Calculated properties

[r2SCAN] amorphous InGaZnO4 quenched at 3 K/ps, O atom (bonded to 2 Ga and 1 Zn; 3.35 Å from the defect) at interstitial H (charge -1; as a hydroxyl; nearest metals Ga at 2.4 Å, In at 2.5 Å, Zn at 2.6 Å, In at 2.6 Å and Ga at 3.5 Å) (remark: not checked against measurements; a learned potential made the glass; metals trap two of the electrons, and in HSE06 such forms are almost never as stable as charge +1; includes a lasting rearrangement of the glass; without the cell's charged background, about 0.2 eV higher per unit of positive charge; with the core hole its sign may differ): initial-state O 1s core-level binding energy shift relative to the O average in the defect-free film = 0.50 eV, change in the atom's initial-state O 1s binding energy on introducing the defect = 0.47 eV
[r2SCAN-D4//PBE0-D3(BJ)] gas-phase reaction TiCp(OtBu)3 → TiCp(OtBu)2 + OtBu (remark: not checked against measurements): BDE at 298 K = 358.2 kJ/mol